Computed values

When ordered InP₀.₄As₀.₄Sb₀.₂ (I4̄m2) is calculated with r2SCAN, the lattice constant a is 4.328 angstrom, the cell parameter along the c axis is 30.54 angstrom, the mass per unit volume is 5.270 g/cm^3 and the mean nearest-neighbor separation is 2.626 angstrom.
When Pb2CaSbBr2Cl (P4/mmm) is calculated with r2SCAN, the lattice constant a is 6.177 angstrom, the cell parameter along the c axis is 6.292 angstrom, the mass per unit volume is 5.336 g/cm^3 and the mean nearest-neighbor separation is 3.089 angstrom.
When ordered In₀.₈Ga₀.₂P₀.₂As₀.₈ (R3m) is calculated with r2SCAN, the lattice constant a is 4.229 angstrom, the cell parameter along the c axis is 51.87 angstrom, the mass per unit volume is 5.330 g/cm^3, the mean nearest-neighbor separation is 2.555 angstrom, the shortest Ga nearest-neighbour distance is 2.365 angstrom and the longest Ga–neighbour distance in the first coordination sphere is 2.553 angstrom.
We ran r2SCAN on AlSbTeZn (R3m) (under uniaxial strain of -2% in the [11̄00] direction) and found that its lattice constant a is 4.291 angstrom, its cell parameter along the c axis is 21.35 angstrom, its mass per unit volume is 4.933 g/cm^3, its mean nearest-neighbor separation is 2.631 angstrom, its shortest Sb nearest-neighbour distance is 2.613 angstrom and its longest Sb–neighbour distance in the first coordination sphere is 2.649 angstrom.